| Formula | Symmetry | Case | Functional | Remark | Y 3d binding energy shift with respect to the corresponding site in the pristine bulk [eV] | Y 3d BE shift referenced to the mean over Y sites in the pristine host [eV] | Initial-state Y 3d binding-energy shift with respect to the corresponding site in the pristine crystal [eV] | Final-state contribution to the Y 3d core-level shift relative to the same site in the perfect crystal [eV] |
|---|---|---|---|---|---|---|---|---|
| cubic Y2O3 | Ia-3 | N_O defect, charge -1, atom: Y with 1 N at 2.23 Å and 5 O at 2.26 to 2.38 Å, 2.2 Å from the defect | r2SCAN ΔSCF | such values missed their lab check, which had only other elements | -0.90 | -0.93 | -0.70 | -0.20 |